Calculated properties

Q: What does HSE give for the H interstitial in β-Si$_3$N$_4$ (space group #176)?
A: The transition level ε(+1/-1) measured from the VBM is 3.33 eV and the transition level ε(+1/-1) measured down from the CBM is 2.45 eV.

Task: estimate the r2SCAN with HSE06 band edges result for Cr incorporated on the Ta sublattice in strontium gallium tantalum oxide Sr$_2$GaTaO$_6$ (space group #87).
Answer: number of unpaired electrons (q = +1) 0.00, number of unpaired electrons (q = 0) 1, number of unpaired electrons (q = -1) 2 and number of unpaired electrons (q = -2) 3

Q: What does r²SCAN give for the (111) surface plane of CaIn intermetallic (space group #221) (half a plane of In termination above Ca)?
A: The surface energy σ is 0.80 J/m^2.

Task: estimate the r2SCAN with HSE06 band edges result for Al incorporated on the Zn sublattice in BaZn(BO$_3$)F (space group #174).
Answer: transition level ε(+1/-1) measured from the VBM 4.97 eV and transition level ε(+1/-1) measured down from the CBM 0.50 eV

Task: estimate the r²SCAN result for a NdNi₄Cd(1 0 0) slab (space group #216) (terminated by half a plane of Nd, with 2 Ni beneath).
Answer: E$_{vac}$ − E$_F$ 2.95 eV

Q: What does r²SCAN give for the (100) surface plane of zirconium iridium silicide ZrIrSi (space group #62) (Zr termination above Ir)?
A: The mean tensile surface stress (τ$_{11}$ + τ$_{22}$)/2 is -1.3 N/m.

Q: What does r2SCAN+rVV10 give for C$_6$H$_8$CdClO$_3$P (space group #15)?
A: The geometric thickness of one layer (without vdW radii) is 14.13 angstrom, the interlayer d-spacing of the bulk is 10.68 angstrom and the d$_{min}$ (interlayer, atom to atom) is 2.40 angstrom.

Task: estimate the r²SCAN result for a neutral missing Hf atom in monoclinic HfO$_2$ (Hf-rich).
Answer: net moment change 0.0 μB

Q: What does r²SCAN give for the (110) surface of ErCu4Au (space group F-43m) (ending in half a plane of Cu over ErCu2Au)?
A: The Δz of surface Cu (positive away from the slab center) is -0.16 angstrom.

Task: estimate the r2SCAN+rVV10 result for the lithium uranium iodide LiUI$_4$ (space group #12).
Answer: exfoliation energy normalised by in-plane area 10.9 meV/Å², exfoliation energy 61 meV per atom, exfoliation energy relative to a lower-energy bulk stacking 11.5 meV/Å² and ionization potential (IP) of the isolated layer 4.90 eV

Q: What does r²SCAN give for S migration by the vacancy mechanism in SnO (space group P4/nmm) (tetragonal, on O's site, paired with a vacancy of O, charge +2)?
A: The migration barrier in the (0 0 1) plane is 0.79 eV and the energy of the highest-lying transition state in which the impurity atom moves is 0.16 eV.

Q: What does r2SCAN+U give for Sr$_2$VO(PO$_4$)$_2$(010) (space group #9) (2 O termination above Sr and P, from the bulk band edges)?
A: The conduction band minimum below the vacuum level is 4.25 eV.

Q: What does r²SCAN give for the (010) surface of Ag2Pd(NO2)4 (space group P21/c) (ending in Ag over O (out of NO2), O, NO (out of NO2), N, O and Pd, from the bulk band edges)?
A: The conduction band minimum below the vacuum level is 2.98 eV.

Q: What does r2SCAN with HSE06 band edges give for a Zn antisite on the Mg site in ordered Mg$_{0.25}$Zn$_{0.75}$O (space group #31) (in the growth that favours it most)?
A: The formation energy with the Fermi level at midgap is -0.10 eV.

Task: estimate the r2SCAN+rVV10 on a learned potential's paths result for $\mathrm{V_{Mg}}$ migration in ordered Mg$_{0.5}$Cd$_{0.5}$Te (space group #26) (ion charge: 2, path: the easiest).
Answer: barrier height for migration 0.85 eV

Q: What does r2SCAN with HSE06 band edges give for a missing Ga atom in indium gallium iridium oxide In$_{12}$Ga$_4$Ir$_2$O$_{15}$ (space group #34) (site 4c at 0.22 0.75 0.49) (remark: further charges may be stable; By its imaginary polar vibration the perfect crystal would distort at 0 K, and these numbers are for the undistorted form)?
A: The transition level ε(-1/-2) measured from the VBM is 0.40 eV, the transition level ε(-1/-2) measured down from the CBM is 1.99 eV, the transition level ε(-2/-3) measured from the VBM is 0.60 eV and the transition level ε(-2/-3) measured down from the CBM is 1.79 eV.

Task: estimate the PBE0 result for a C–vacancy defect pair ($\mathrm{C_{O}}$–$\mathrm{V_{O}}$) in α-quartz SiO$_2$ (space group #154) (remark: the host may rearrange around C_O–v_O(+4); C_O–v_O(+4) may not be converged).
Answer: metastable transition level ε(+4/+3) measured from the VBM 0.94 eV

Task: estimate the r²SCAN result for the (101) surface of LaMoAsO (space group P4/nmm) (ending in La over MoO).
Answer: mean tensile surface stress (τ$_{11}$ + τ$_{22}$)/2 -1.3 N/m

Q: What does r²SCAN give for the (100) surface plane of BaPtGa intermetallic (space group #198) (BaGa termination above Pt)?
A: The Δz of surface Ga (positive away from the slab center) is -0.11 angstrom and the Δz of surface Ba (positive away from the slab center) is -0.07 angstrom.

Task: estimate the r2SCAN+rVV10 result for cubic BaPtAs(110) (Ba termination above BaPtAs).
Answer: mean tensile surface stress (τ$_{11}$ + τ$_{22}$)/2 0.6 N/m

Q: What does r2SCAN with HSE06 band edges give for a Ge antisite on the Zr site in CaZrGeO$_5$ (space group #2) (site 1a at 0 0 0) (remark: further charges may be stable)?
A: The zero-phonon transition energy for electron capture by the q = +1 defect is 4.38 eV, the E$_{rel}$ (e⁻ capture at q = +1) is 1.41 eV, the ⟨ħω⟩ (e⁻ capture, initial q = +1) is 53 meV, the lower bound on the Huang–Rhys factor S for electron capture in charge state +1 is 26.6, the classical ΔE$_b$ for nonradiative electron capture at charge +1 is 1.56 eV and the PL peak position for radiative electron capture by the +1 charge state is 2.97 eV.

Q: What does HSE give for perovskite SrTaO$_2$N(110) (O termination above Ta$_2$N$_2$, from the bulk band edges)?
A: The conduction band minimum below the vacuum level is 4.00 eV.

Q: What does r²SCAN give for the (11-20) surface plane of yttrium iridium oxide Y$_6$IrO$_{12}$ (space group #148) (Y termination above O, from the bulk band edges)?
A: The conduction band minimum below the vacuum level is 3.05 eV.

Task: estimate the r2SCAN with HSE06 band edges result for P incorporated on the S sublattice in rock-salt CdS (space group #225).
Answer: zero-phonon line (ZPL) for hole capture at q = -1 0.88 eV, relaxation energy for hole capture in charge state -1 0.27 eV, average phonon energy ⟨ħω⟩ for hole trapping at a defect of charge -1 20 meV, lower-bound estimate of the Huang–Rhys parameter S for hole trapping in charge state -1 13.7, classical activation barrier to radiationless hole capture at a centre of charge -1 0.34 eV and vertical emission energy for radiative hole capture by the -1 state 0.60 eV